At the DFT-r2SCAN level, AlB2 in P6/mmm, no. 191 shows an e-ph resistivity at room temperature (I ∥ ab) of 4.195 μΩ-cm, a c-axis resistivity due to electron-phonon scattering at room temperature of 3.501 μΩ-cm, an electron-phonon coupling parameter of 0.473 and an electronic mean free path ℓ at room temperature of 27.41 nm.
At the DFT-r2SCAN level, Cs2RbInF6 in Fm-3m, no. 225 shows a lowest q = 0 optical phonon frequency ν_opt (minus sign if imaginary) of -51.50 cm-1, a mean high-frequency relative permittivity of 2.170, a mean long-wavelength refractive index of 1.473 and a birefringence (ne − no) of 0.000.
According to DFT-r2SCAN, Ag2CdI4 in I-42m has a ΔHf of -0.6 eV atom⁻¹.
At the DFT-HSE06 level, BaCaN12 in Pm shows a crystal density of 2.746 g/cm³, a mean NN distance of 1.370 Å, a unit-cell edge length a of 5.477 Å, a cell length b of 4.075 Å, a c-axis length of 9.503 Å and an angle between the a and c axes of the conventional cell of 99.93 °.
At the DFT-HSE06 level, In2Al2N3As in Pmm2 shows a lowest q = 0 optical phonon frequency ν_opt (minus sign if imaginary) of 70.65 cm-1.
According to DFT-HSE06, LiCuInAlTeS3 in P1, no. 1 has a ΔHf of -0.9 eV atom⁻¹.
According to DFT-PBEsol, TiZrIn in P63/mmc, no. 194 has a resistivity–mean free path product in the basal plane of 18.13 10⁻¹⁶ Ω m², a ρλ along the c-axis of 6.918 10⁻¹⁶ Ω m², a Hill-averaged Poisson ratio of 0.295, a polycrystalline longitudinal elastic wave velocity vl of 5.037 km s⁻¹, a shear sound speed (polycrystalline) of 2.716 km s⁻¹ and a θD from elastic constants of 334.3 K.
At the r2SCAN-L level, Zr2N in P-31m, no. 162 (on the lattice of Zr2O) shows a mean density of states in a window of roughly ±0.2 eV centred on EF of 0.858 states/eV per atom.